formula; system; theory; remark; result
Ru on the Si site at the (101) twin boundary in MnP-type NiSi; solute coverage of one atom per 1.01 nm²; r2SCAN; "not checked against measurements; may depend strongly on the coverage; the fracture surfaces are metastable"; "Rice-Wang ΔW_sep per solute, most favorable free-surface site on either side of the fracture (< 0 embrittling) -0.86 eV; Δ(2γ_int), solute at its most stable site on either fracture surface -0.14 J m⁻²; FS segregation energy of the solute from a substitutional site in bulk NiSi, minimum-energy site on either fracture surface (negative = bound) -2.19 eV"
Au segregant at the Σ3 (112)[1-10] STGB in bcc Mo; solute coverage of one atom per 0.73 nm²; RPBE; only its sign in r2SCAN was checked against measurements; Rice-Wang ΔW_sep per solute, most favorable free-surface site on either side of the fracture (< 0 embrittling) -1.72 eV
S segregated to the coincidence interface between Ru(0001) and TiN(001); 1 solute per 1.01 nm², 16:11 surface unit cell match, twist angle 4.3°, TiN strain 3.1% and -0.2%; r2SCAN; "this method missed its lab check; an idealized interface, with no sites tried inside the TiN"; "effect of solute on work of separation, per solute atom, Rice-Wang (positive = cohesion-enhancing, negative = embrittling), Ru-side fracture surface carrying the solute -2.36 eV; change in work of separation per area for cleavage that leaves the solute on ruthenium -0.37 J m⁻²"
B at the coincidence interface of Ir(111) with N-terminated wurtzite AlN(000-1); one solute atom per 0.77 nm², matched at 4:3 surface cells, rotated by 30°, AlN strained by 1% and 1%; r2SCAN; "this method missed its lab check; an idealized interface, with no sites tried inside the AlN; the fracture surfaces are metastable; includes a transfer of charge that parted faces wouldn't have"; "Rice-Wang change in work of separation per solute atom, solute on the AlN fracture surface (negative if embrittling) -2.59 eV; change in interfacial work of separation ΔW_sep per area, solute on the AlN side after fracture -0.54 J m⁻²"
Si substituting for Al at the coincidence interface of Al-terminated θ-CuAl2(001) with N-terminated WC-type TaN(0001); one solute atom per 1.08 nm², matched at 3:15 surface cells, rotated by 15°, TaN strained by 0.1% and -3.7%; r2SCAN; "this method missed its lab check; an idealized interface, with no sites tried inside the TaN; may depend strongly on the coverage; the conductor would break within itself first; the fracture surfaces are metastable"; "Rice-Wang change in work of separation per solute atom, solute on the CuAl2 fracture surface (negative if embrittling) -0.14 eV; change in interfacial work of separation ΔW_sep per area, solute on the CuAl2 side after fracture -0.02 J m⁻²"
Bi at the Σ13 (320)[001] symmetric tilt grain boundary in fcc Cu; solute coverage of one atom per 0.69 nm²; RPBE; only its sign in r2SCAN was checked against measurements; ΔW_sep per solute atom (Rice-Wang), as-cleaved solute site, negative for embrittlement -1.15 eV
Pd at the Σ5 (001) twist grain boundary in fcc Rh; one solute atom per 0.72 nm²; r2SCAN; only its sign was checked against measurements; "Rice-Wang ΔW_sep per solute, most favorable free-surface site on either side of the fracture (< 0 embrittling) -0.26 eV; Δ(2γ_int), solute at its most stable site on either fracture surface -0.06 J m⁻²"
Br at the coincidence boundary between Mo (001) and TiN (001); 1 solute per 0.79 nm², 8:9 surface unit cell match, twist angle 45°, TiN strain -0.7% and -0.7%; RPBE; "the same calculation in r2SCAN missed its lab check; an idealized interface, with no sites tried inside the TiN"; Rice-Wang change in work of separation per solute atom, solute on the TiN fracture surface (negative if embrittling) -2.99 eV
In solute at the (11-22)[1-100] symmetrical tilt grain boundary in hcp Ru; solute coverage of one atom per 0.95 nm²; r2SCAN; "only its sign was checked against measurements; the host has moments that may be an artifact"; "Rice-Wang ΔW_sep per solute, most favorable free-surface site on either side of the fracture (< 0 embrittling) -2.14 eV; Δ(2γ_int), solute at its most stable site on either fracture surface -0.36 J m⁻²"
CuAl2 (θ phase) (211) twin boundary with Pd on Cu sites; solute coverage of one atom per 0.74 nm²; PBEsol; not checked against measurements; Rice-Wang ΔW_sep per solute, most favorable free-surface site on either side of the fracture (< 0 embrittling) -0.01 eV
Al on the Ta site at the (11-21) twin boundary in WC-type TaN; solute coverage of one atom per 0.66 nm²; RPBE; not checked against measurements; ΔW_sep per solute atom (Rice-Wang), as-cleaved solute site, negative for embrittlement -1.78 eV
tungsten at the coincidence-lattice interface between the (111) face of Cu and the (0001) face of Ru; interfacial solute density of one atom per 0.72 nm², 13:12 surface cells in coincidence at 16.1°, ruthenium layer strained by -2.7% and -2.7%; RPBE; "the same calculation in r2SCAN missed its lab check; an idealized interface, with no sites tried inside the Ru; the conductor would break within itself first"; effect of solute on work of separation, per solute atom, Rice-Wang (positive = cohesion-enhancing, negative = embrittling), Cu-side fracture surface carrying the solute 1.26 eV
substitutional As on the Si site at the NiSi2(111)/3C-SiC(111) coincidence interface (both sides Si-terminated); 1 solute per 1.13 nm², 9:13 surface unit cell match, twist angle 13.9°, SiC strain 2.9% and 2.9%; r2SCAN; "this method missed its lab check; an idealized interface, with no sites tried inside the SiC; the conductor would break within itself first"; "Rice-Wang change in work of separation per solute atom, solute on the NiSi2 fracture surface (negative if embrittling) -0.60 eV; change in interfacial work of separation ΔW_sep per area, solute on the NiSi2 side after fracture -0.09 J m⁻²"
Ta segregant at the O-terminated Rh(111)/SiO2(0001) coincidence interface (SiO2 as α-quartz); 1 solute per 0.81 nm², 13:4 surface unit cell match, twist angle 13.9°, SiO2 strain -1.5% and -1.5%; PBEsol; "the same calculation in r2SCAN missed its lab check; an idealized interface, with no sites tried inside the SiO2; may depend strongly on the coverage; the fracture surfaces are metastable; the bare oxygen-rich face may have a lower form"; effect of solute on work of separation, per solute atom, Rice-Wang (positive = cohesion-enhancing, negative = embrittling), Rh-side fracture surface carrying the solute 2.06 eV
atom of manganese in place of silicon at the coincidence boundary between Si-terminated (111) CoSi2 and N-terminated (0001) TaN of the WC structure type; 1 solute per 0.86 nm², 7:12 surface unit cell match, twist angle 10.9°, TaN strain -2.2% and -2.2%; r2SCAN; "this method missed its lab check; an idealized interface, with no sites tried inside the TaN; a lower structure may exist; the clean interface may be only metastable; the conductor would break within itself first; the fracture surfaces are metastable"; "Rice-Wang change in work of separation per solute atom, solute on the TaN fracture surface (negative if embrittling) -0.21 eV; change in interfacial work of separation ΔW_sep per area, solute on the TaN side after fracture -0.04 J m⁻²"